{"formula": "[Cr(C6H4O2)(H2O)4]+ in water", "case": "octahedral, quartet, ligand bound by 2 phenolic O; ligand, in any protonation state: catecholate", "xc": "B3LYP-D4/C-PCM with no outer waters", "bond length from Cr to the ligand's phenolic O [Å]": 1.900, "shortest chromium–water bond length [Å]": 2.044, "longest Cr–OH2 bond length [Å]": 2.076}